Computed values

* 4H-carborundum (P63mc), Be–B defect pair (Be_Si–B_Si), 4H polytype, charge 0, spin 1/2, on the hexagonal site of Si and the hexagonal site of Si, about C1 symmetry, nucleus: Si with 4 C at 1.87 to 1.90 Å, 1.87 Å from the atom with the most spin: DD-PBE0 on HSE06 geometries (remark: the cell is far too small for this state; the isotropic part lacks core polarization) Fermi-contact hyperfine coupling a for silicon-29 8.78 MHz, anisotropic ²⁹Si hyperfine constant b (A∥ = a + 2b) -0.50 MHz
* diamond cubic elemental silicon, Li–Au defect pair (Li_i–Au_Si), charge -1, spin 1/2, about C1 symmetry, nucleus: Si with 3 Si at 2.34 to 2.37 Å, 1 Au at 2.44 Å and 1 Li at 2.71 Å, with the most spin: DD-PBE0 on HSE06 geometries (remark: the isotropic part lacks core polarization) Fermi-contact hyperfine coupling a for silicon-29 -153 MHz, anisotropic ²⁹Si hyperfine constant b (A∥ = a + 2b) -27.2 MHz